Ta2CS (space group #166), -2.4% biaxial strain in the (10-10) plane by DFT (PBEsol) => strain perpendicular to the (10-10) plane 2.012 %
cobalt iridium nickel arsenide Co2IrNiAs2 (space group #189), +2% biaxial strain in the (0001) plane by DFT (PBE) => volume per atom 13.2 Å³/atom
PbCl2-type barium fluoride by DFT (PBE) => density 5.183 g/cc, ⟨dNN⟩ 2.658 Å, a 6.811 Å, lattice constant b 4.115 Å, c-axis length 8.016 Å, average Ba-site bond length (7 nearest neighbors) 2.703 Å [measured: density 5.409 g/cm³ (orthorhombic)]
lithium niobium selenide Li2NbSe2 (space group #115), P-4m2 order with 67% unlike pairs by r2SCAN meta-GGA => a 4.159 Å, c-axis length 6.105 Å, density 4.164 g/cc, ⟨dNN⟩ 2.567 Å